Calculated properties

NiZnAs [P4/nmm], (001) face, 11.0 Å thick layer by r2SCAN -> electronic density of states near the Fermi level (within about 0.2 eV) 0.587 states/eV per atom
Au3Ag2CuIn2 [Cm], (010) face, 4.5 Å thick layer by r2SCAN -> electronic density of states near the Fermi level (within about 0.2 eV) 0.396 states/eV per atom